Computed values

- N2H4* dissociation to 2 NH2* on Rh(211) pre-covered with 5.6 Cl atoms/nm², 1.07 nm² cell: r²SCAN+rVV10//rev-vdW-DF2 (remark: the same calculation in rev-vdW-DF2 missed its lab check on clean surfaces' barriers; any barrier to entering the layer is left out; the slab's lower magnetic state isn't used) Ea,app (from the gas-phase reactant) -1.12 eV
- baddeleyite-type HfO2, Ba_{Hf}-V_{O} associate, on the O site with 3 Hf neighbours at a mean 2.08 Å, net spin 0 μB at charge +2 and 1 μB at charge +1: r2SCAN (remark: one charge is never the lowest (negative U); one vibration describes it poorly; such values missed their lab check) effective mode energy in charge state +2, one-dimensional +2/+1 configuration coordinate 51 meV, effective mode energy in charge state +1, one-dimensional +2/+1 configuration coordinate 27 meV
- Hf2Si2O5N2 glass, reaction Hf-N + HCl → Hf-Cl + H-N of one molecule with one Hf-N bond, at one 2.06 Å bond picked for a low product, with the attacked Hf bonded to 5 O and 1 N, and the leaving N to 1 Si and 2 Hf at angles of 100° and 120° to the bond, in the product: r²SCAN+rVV10 (remark: a learned potential made the glass; other bonds change too; the molecule falls apart with no barrier; the attacked bond doesn't fully break) Hf···N separation of the attacked centre and the leaving atom 2.19 Å, Hf–Cl distance (attacked atom to the molecule's Cl) 2.66 Å, Cl(molecule)–H(transferred) distance 4.16 Å, d(N_leaving–H_transferred) 1.03 Å
- bare Co(0001), ordered monolayer of the phosphonic acid C12H11O3P (R-PO(OH)2 → RPO3H* + ½ H2, R = biphenyl-4-yl), 4.76 molecules per nm², 2 per cell: optB88-vdW on rev-vdW-DF2 geometries (remark: this kind of calculation missed its lab check; such changes were mostly too negative; noisy by about 0.05 eV) change in work function after coating (Δφ) -2.55 eV
- Pca2₁ Hf0.5Zr0.5O2 with Sr on 6.25% and W on 6.25% of the cation sites, stress-free, one quasi-random Hf14Zr14Sr2W2O64 cell, single domain, axis 1 the long one and 3 along the polarization as counted from fluorite: LDA (remark: not checked against measurements) e33 -1.75 C m⁻², e31 -1.50 C m⁻², e32 -1.50 C m⁻², e15 -0.15 C m⁻², e24 0.79 C m⁻²
- amorphous ternary oxide containing gallium and zinc in a mole ratio of 5 to 1, O atom (bonded to 2 Ga and 1 Zn; 2.70 Å from the defect) at interstitial H (charge -1; as H on metal; nearest metals Ga at 1.5 Å, Zn at 2.0 Å, Ga at 3.0 Å, Ga at 3.3 Å and Ga at 3.3 Å): r2SCAN (remark: not checked against measurements; a learned potential made the glass; usually not the lowest form at this charge; includes a lasting rearrangement of the glass; without the cell's charged background, about 0.2 eV higher per unit of positive charge; with the core hole its sign may differ) initial-state O 1s core-level shift (CLS) from the mean O binding energy in the defect-free film -0.21 eV, initial-state O 1s core-level binding energy shift relative to the same atom in the defect-free structure -0.13 eV
- anatase TiO2 with 1 Sc for Ti and 1 Cl for O in 16 formula units, lowest arrangement found, stress-free, space group Pm, the ideal anatase cell's axes a ≤ b: r²SCAN+rVV10 (remark: this method missed its lab check; the cell is polar, so this may be a frozen ferroelectric's response) a-axis soft-mode frequency 156 cm⁻¹, frequency of the soft mode polarized along b 63 cm⁻¹, ω_soft (E ∥ c) 338 cm⁻¹, fraction of the a-axis ionic permittivity due to the soft mode 0.12, b-axis soft-mode contribution normalized to the b-axis ionic dielectric constant 0.13, c-axis soft-mode contribution normalized to the c-axis ionic dielectric constant 0.12
- SiO2 on Si0.75Ge0.25(110) with the in-plane lattice parameter of the Si0.75Ge0.25 fixed to that of Si, Si dangling bond (backed by three Si, a centre of the Pb family) near the interface, 0.9 Å into the Si0.75Ge0.25 from interface 1, total charge +1, reaction: Si-H → bare Si + H in a nearby bond: HISS (remark: one path at one site in one model; the same calculation in HSE06 missed its lab check) ΔETS vs. neutral passivated site and a hole at the Si0.75Ge0.25 valence band maximum 2.78 eV, energy of the final state relative to the neutral passivated site alone and a hole at the valence-band edge of Si0.75Ge0.25 1.89 eV
- reaction Cu(hfac)(vtms)(g) + 7/2 [AlH(CH3)2]2(g) → CuAl2(s) + Al(hfac)(CH3)2(g) + 4 Al(CH3)3(g) + vtms(g) + 7/2 H2(g), hfac: hexafluoroacetylacetonate, vtms: vinyltrimethylsilane, SiC5H12: optB88-vdW//rev-vdW-DF2 (remark: this method missed its lab check, putting depositions too far uphill) E_elec(products) − E_elec(reactants) 0.20 eV, reaction free energy at 200 °C with each gas at 1 bar -3.48 eV, reaction free energy at 300 °C with each gas at 1 bar -4.19 eV, reaction free energy at 400 °C with each gas at 1 bar -4.90 eV
- the gas-phase dissociative electron attachment e⁻ + NbF5(SMe2) → NbF5⁻ + Me2S: B2GP-PLYP-D3(BJ)//ωB97X-D3(BJ) (remark: not checked against measurements) thermodynamic energy threshold E_thr at 0 K -0.88 eV
- SiH2I2* → SiHI2* + H* over Si-terminated Mo3Si(110) in the presence of 3.7 N(CH3)2 per nm², 1.35 nm² cell: optB88-vdW//rev-vdW-DF2 (remark: not checked against measurements; the layer rearranges into a higher form than its reference, and a lower one may exist; the search may have missed a lower arrangement of the layer) reaction energy at infinite separation of the adsorbed species -0.04 eV
- amorphous Ga-Zn oxide (Ga:Zn = 1:5), O atom (bonded to 1 Ga and 2 Zn; to 1 Ga and 3 Zn without the defect; 2.64 Å from the defect) at an O vacancy (charge +2; the missing O was bonded to 1 Ga and 3 Zn; nearest metals Ga at 2.0 Å, Zn at 2.1 Å, Zn at 2.6 Å, Zn at 2.7 Å and Ga at 3.2 Å): HSE06 on r²SCAN geometries (remark: such values missed their lab check; a learned potential made the glass) electric quadrupole coupling constant C_Q of the O-17 nucleus 5.43 MHz
- reaction RhF5* → RhF4* + F* on Si-terminated MnP-type RhSi(011) (axes b < a < c) precovered with 7.6 F per nm², 1.58 nm² cell: harmonic transition-state theory on rev-vdW-DF2 (remark: this method missed its lab check on clean surfaces' barriers; the surface itself rearranges; the layer rearranges into a higher form than its reference, and a lower one may exist; an adsorbed state may be short-lived; the search may have missed a lower arrangement of the layer) log10 of the rate constant of the forward reaction in s⁻¹ at 200 °C 11.8, log10 of the rate constant of the forward reaction in s⁻¹ at 300 °C 12.0, log10 of the rate constant of the forward reaction in s⁻¹ at 400 °C 12.1
- wurtzite GaN [P63mc], Fe_{Ga}-P_{N} associate, in its lowest form at each charge: HSE06 (remark: not checked against measurements) thermodynamic transition level ε(0/-1) relative to the valence band maximum at a hydrostatic volumetric strain of -1.5% 2.637 eV, thermodynamic transition level ε(0/-1) relative to the valence band maximum at a hydrostatic volumetric strain of +1.5% 2.586 eV, (0/-1) charge transition level above the VBM at -2% biaxial strain in the (001) plane 2.586 eV, (0/-1) charge transition level above the VBM at +2% biaxial strain in the (001) plane 2.473 eV, Fermi level above EV at which the stable charge state changes between 0 and -1, for the lowest-energy defect orientation at -1% strain under uniaxial stress along [100] 2.567 eV, Fermi level above EV at which the stable charge state changes between 0 and -1, for the lowest-energy defect orientation at +1% strain under uniaxial stress along [100] 2.570 eV
- ZB GaAs, S_{As}-V_{Ga} associate, charge -1, spin 1/2, about Cs symmetry, nucleus: As with 4 Ga at 2.45 to 2.47 Å, 4.17 Å from the atom with the most spin, mean of 2 alike: PBEsol on HSE06 geometries N↑ − N↓ in the atom's Voronoi cell 0.021 electrons
- Si(110)/SiO2/HfO2 system, Si dangling bond (backed by three Si, a centre of the Pb family) near the interface, 0.8 Å into the Si from interface 4, the lower (110) face of Si against SiO2, total charge 0, reaction: Si• + H2 → Si-H + H: LC-ωPBE + transition-state theory with a kT/h prefactor (remark: one path at one site in one model; the released atom ends up bonded, not free; the same calculation in HSE06 missed its lab check) log10 of the forward rate constant (s⁻¹) from the ZPE-corrected barrier at 125 °C 2.4, log10 of the forward rate constant (s⁻¹) from the ZPE-corrected barrier at 400 °C 6.9, log10(k_reverse [s⁻¹]) at 125 °C, incl. ZPE 2.0, log10(k_reverse [s⁻¹]) at 400 °C, incl. ZPE 6.7